Computed values

According to r2SCAN, YMnSi (P4/nmm) has a modulus of elasticity in shear of 66 GPa and an elastic modulus of 157 GPa.
At the r2SCAN level, Y₂CuAl₃ (Cm) shows a modulus of elasticity in shear of 57 GPa and an elastic modulus of 138 GPa.
At the r2SCAN level, Cd2Sn2Sb3N (C2) shows a modulus of elasticity in shear of 21 GPa and an elastic modulus of 55 GPa.
According to r2SCAN, LaMg₆Ga₂ (P4/mmm) has a modulus of elasticity in shear of 34 GPa and an elastic modulus of 84 GPa.
At the r2SCAN level, Mn₄Fe₃Al (R-3m) shows a modulus of elasticity in shear of 43 GPa and an elastic modulus of 108 GPa.
At the r2SCAN level, TiNb2C2 (C2/c) shows a modulus of elasticity in shear of 100 GPa and an elastic modulus of 258 GPa.
At the r2SCAN level, NaWO3 (Pm-3m) shows a modulus of elasticity in shear of 114 GPa and an elastic modulus of 294 GPa.
According to r2SCAN, CdGa₂SnAs₄ (I-42m) has a modulus of elasticity in shear of 34 GPa and an elastic modulus of 87 GPa.
At the r2SCAN+rVV10 level, Sc₅GeTe₄ (I4/m) shows a modulus of elasticity in shear of 39 GPa and an elastic modulus of 99 GPa.
At the r2SCAN level, Fe₃Co₃Si₂ (R3m) shows a modulus of elasticity in shear of 126 GPa and an elastic modulus of 322 GPa.
According to r2SCAN, ZrCuSiAs (P4/nmm) has a modulus of elasticity in shear of 83 GPa and an elastic modulus of 206 GPa.
At the r2SCAN level, Mg₂ZnO₃ (P-3m1) shows a modulus of elasticity in shear of 104 GPa and an elastic modulus of 261 GPa.
According to r2SCAN, Cu₂MoO₅ (C2/m) has a modulus of elasticity in shear of 21 GPa and an elastic modulus of 57 GPa.
According to r2SCAN+rVV10, CaO₃ (Aea2) has a modulus of elasticity in shear of 30 GPa and an elastic modulus of 80 GPa.
At the r2SCAN level, Ti₄ZnGa₃ (Fmmm) shows a modulus of elasticity in shear of 69 GPa and an elastic modulus of 176 GPa.
According to r2SCAN, Ca₂Sn₃O₈ (R-3m) has a modulus of elasticity in shear of 56 GPa and an elastic modulus of 145 GPa.
At the r2SCAN level, Sc₄C₂S (R-3m) shows a modulus of elasticity in shear of 63 GPa and an elastic modulus of 155 GPa.
At the r2SCAN level, HfZrC (C2/m) shows a modulus of elasticity in shear of 62 GPa and an elastic modulus of 162 GPa.
At the r2SCAN level, BaWN₃ (P2₁/c) shows a modulus of elasticity in shear of 34 GPa and an elastic modulus of 87 GPa.
At the r2SCAN level, Mn₄Al₁₁ (P-1) shows a modulus of elasticity in shear of 79 GPa and an elastic modulus of 184 GPa.
According to r2SCAN, CaZrSb (P4/nmm) has a modulus of elasticity in shear of 38 GPa and an elastic modulus of 96 GPa.
At the PBEsol level, Y₃CrC₃ (Cmcm) shows a modulus of elasticity in shear of 68 GPa and an elastic modulus of 172 GPa.
According to r2SCAN, L21 ScAu₂Al has a modulus of elasticity in shear of 22 GPa and an elastic modulus of 64 GPa.
According to r2SCAN, Zr₂IrZn (Fm-3m) has a modulus of elasticity in shear of 20 GPa and an elastic modulus of 58 GPa.